DFT results

PdTe3Y2 (space group Pnma) by r2SCAN+rVV10 -> VBM-referenced center of mass of the occupied Te 5p partial DOS -3.34 eV
NaTl2TiCl6 (space group P-1) by r2SCAN+U+rVV10 -> VBM-referenced center of mass of the occupied Cl 3p partial DOS -3.05 eV